DFT results

* pristine W(110), surface W atom (bonded to H and 10 W, and to 2 C of the adsorbate; 0.1 Å above the adsorbate-free surface's top heavy atom) beside intact adsorbed tricarbonyl(1,3-cyclohexadiene)ruthenium, θ = 0.88 nm⁻²: PBEsol ΔSCF on r²SCAN+rVV10 geometries (remark: its lab check passed, but had no case like this; partly dissociated, with a bond stretched by over 18%) W 4f7/2 core-level binding energy relative to EF (calibrated against one experimental peak) 31.38 eV, XPS chemical shift of W 4f7/2 from the substrate component -0.01 eV